First-principles data

Compound  Symmetry  Case  Theory  Remark  Result
Zr₃Al  No. 221  v(Zr)-Oᵢ  DFT (r2SCAN)  -  Ω_rel (supercell size: 216 sites) -3.8 Å3; separation between the defect atom and its nearest Zr neighbour 2.19 angstrom; d(O–vac) 2.09 angstrom
Zn2SnO4 (P4122) with H on 3.12% of the O sites (1.5×10²¹ cm⁻³)  -  periodic array of neutral dopants, site beside 3 Zn and 1 Sn, at the undoped r2SCAN lattice, site symmetry 1, no spin-orbit coupling  LAK on r²SCAN geometries  not checked against measurements  ΔE on doping of the lowest split VBM level -0.060 eV; spectral weight w of the lowest-lying state split from the VB edge 23 %; doping-induced shift of the second-lowest sublevel of the split valence band edge 0.014 eV; VBM spectral weight (second split component from the bottom) 53 %
Nb_6 cluster on the bare CoSi₂(111) surface, Si-Co-Si trilayer termination  -  most stable structure that is 3D or stands on the surface  r²SCAN+rVV10  -  shortest intracluster Nb–Nb distance 2.57 angstrom; distance to the nearest surface Si atom 2.45 angstrom; sum of the Bader charges of the cluster atoms 3.67 e; net Hirshfeld spin moment of the cluster 2.1 μ_B; adhesion energy from a single-point free-cluster reference at the supported geometry (positive if bound) 23.12 eV
parallel GaSe-type AlSe/ZrS₂ heterobilayer (AlSe on top) in AbC/AbbA stacking  -  stacking notation starts at the bottom, capitals mark anions, common in-plane lattice imposed on the layers  r²SCAN+rVV10  not checked against measurements  vacuum-aligned VBM (upper-side vacuum as zero, at 0.28 of the Γ-to-K path) -6.040 eV; fraction of the VBM state localized on layer 1 from the bottom 10 %; fraction of the VBM state localized on layer 2 from the bottom 90 %; M-valley conduction band edge E_c relative to the vacuum level on the upper side -5.157 eV; fraction of the CBM state localized on layer 1 from the bottom 99 %; fraction of the CBM state localized on layer 2 from the bottom 1 %
reaction Rh(C2H4)2(acac)* → Rh(CH3C(O)CHC(CH2)O)(C2H4)2* + H* on Rh(211) precovered with 7.9 O per nm²  -  1.78 nm² cell, acac: acetylacetonate  r²SCAN+rVV10//rev-vdW-DF2  the same calculation in rev-vdW-DF2 missed its lab check on clean surfaces' barriers; the surface itself rearranges; any barrier to entering the layer is left out; the slab's lower magnetic state isn't used  transition-state energy relative to the gas-phase reactant -0.58 eV
amorphous InGaZnO_x (In/Ga/Zn molar ratio 3/2/1)  -  In atom (bonded to 5 O; 2.51 Å from the defect) at interstitial H (charge +1; as a hydroxyl; nearest metals In at 2.3 Å, In at 2.5 Å, In at 2.6 Å, Zn at 2.7 Å and In at 2.8 Å)  DFT (r2SCAN)  such values missed their lab check, which had only other elements; a learned potential made the glass  indium-115 quadrupolar coupling C_Q -126 MHz; η (EFG) 0.65
NH₂/NH-terminated a-Si₃N₄ (4.3 NH₂ nm⁻², 4.3 NH nm⁻²)  -  etch step (*N)2SiF2 + HF(g) + HF(g) → (*N)SiF3 + *NH + HF(g) (HF breaking the Si-N back bond, with a second HF as the proton's relay; once the site has reacted with 1 HF), 1.16 nm² slab cell, reaction at the Si with starting bonds of 1.59 and 1.60 Å to F and 1.71 and 1.73 Å to N, of which the 1.71 Å one is cleaved  HSE06-D3(BJ)//r²SCAN+rVV10  one patch of a glass that a learned potential made; one site of one small amorphous model; the surface is metastable, as it has a lower form  calculated E_gap (thin slab, incl. surface states, before reaction) 4.60 eV; highest occupied level of the slab relative to the vacuum level before reaction -5.65 eV; position of the slab's lowest empty level prior to reaction, with the vacuum level set to zero -1.05 eV
substrate-free Hf₀.₅Zr₀.₅O₂ film 6 cation layers thick, cut parallel to the (100) plane of the antipolar Pbca crystal  -  indices based on a 10.0 × 5.2 × 5.1 Å unit cell, alternating Hf/Zr layers, 2 extra O (peroxo) per 27 Å² on each side  one-shot HSE06 on r²SCAN+rVV10 orbitals and geometries  this method missed its lab check; the k-mesh can miss a band edge  mean bulk-based ionization potential (IP) of the top and bottom surfaces 10.32 eV
hexagonal lanthana  -  Al(La)-Al(La), charge +1, spin 1/2, about C1 symmetry, nucleus: O with 5 La at 2.74 to 2.81 Å and 6 O at 2.96 to 3.14 Å, with the most spin  PBEsol on HSE06 geometries  -  ¹⁷O isotropic hyperfine coupling constant -21.0 MHz; ¹⁷O anisotropic HFCC A_aniso (A∥ = A_iso + 2A_aniso) -85.2 MHz; eQV_zz/h at the ¹⁷O nucleus -10.2 MHz; atomic spin population (Voronoi partitioning) 0.611 electrons
CH₄ on the fluorinated (001) surface of monoclinic ZrO₂ carrying 7.5 bridging F atoms per nm²  -  molecularly adsorbed at 0.93 per nm²  r²SCAN+rVV10  not checked against measurements  energy of adsorption, negative when adsorption is favorable -0.28 eV
bare In0.5Ga0.5As(110)  -  O atom (in OH; bonded to H, and to Ga of the surface; accepting an H bond from O) of reacted H2O2 (split into OH (on As) and OH (on Ga)), coverage 0.69 per nm²  PBEsol ΔSCF on r²SCAN+rVV10 geometries  not checked against measurements; the alloy is an ordered stand-in; other products may be lower  shift in oxygen 1s binding energy from that of oxygen bonded to hydrogen and oxygen in H₂O₂ vapor -5.25 eV
aqueous half-reaction [SnCl2(H2O)4]²⁺ + 2 e⁻ ⇌ [SnCl2(H2O)] + 3 H2O  -  -  DLPNO-CCSD(T)/CBS//B3LYP-D4 plus ωB97M-V/SMD solvation with no outer waters and a literature proton hydration energy  the same calculation in ωB97M-V/SMD missed its lab check; the method's mean absolute error on like measurements is 0.29 V  standard redox potential (vs. SHE) 0.88 V